Simulation summary

Q: What does PBEsol give for NbW2Mo3 (Amm2)?
A: The calculated electronic band gap is 0.0 eV.

Q: What does r²SCAN give for cubic SnRuGe (F-43m, no. 216)?
A: The V/N is 19 Å3/atom.